Cu (Fm-3m), solute Ru on the (111) surface, unreconstructed, with the A step (close-packed, with a square microfacet), on the vicinal (557) surface with terraces 12.4 Å wide, one Ru per 7.6 Å of step, with Ru as an adatom on the terrace, in an hcp hollow by GGA-PBEsol (remark: not checked against measurements; on a coarse k-mesh) → site energy referenced to the most favourable on-terrace adatom site 0.04 eV